First-principles data

a free-standing (001) film of 8 cation layers cut from polar orthorhombic (Pca21) HfO2, polar axis c, with 2 H2O taken up on each face per 26 Å² cell, faces named by its polarization as cut | PBEsol on r2SCAN+rVV10 geometries (remark: not checked against measurements; the film left that phase as it relaxed, and what it became depends on the search) | surface excess energy per unit area relative to the parent crystal and gaseous H2O at 0 K, averaged over both sides -0.252 J m-2 | E − E_ref (ref.: bulk monoclinic P21/c with isolated H2O at 0 K) 8.4 meV per cation
M-phase (P21/c) Hf0.5Zr0.5O2 (101) film with 3 layers of metal ions and vacuum on both sides, alternating Hf/Zr atomic layers, clean surfaces | one-shot HSE06 on r2SCAN+rVV10 orbitals and geometries (remark: not checked against measurements; the film left that phase as it relaxed, and what it became depends on the search) | slab energy in excess of the bulk crystal divided by the total area of both surfaces 1.123 J m-2 | energy with respect to the bulk monoclinic (P21/c) phase 961.9 meV per cation
unsupported (111) nanosheet comprising 5 cationic layers of orthorhombic Pca21-ZrO2, c as the polar axis, biaxial strain of -1.5%, no adsorbates | LDA on r2SCAN+rVV10 geometries (remark: not checked against measurements; includes the effect of the field from its faces' net charge) | slab excess energy over the equally strained bulk, divided by the combined area of both faces 1.503 J m-2 | ΔE vs. unstrained bulk m-phase (P21/c) 451.0 meV per cation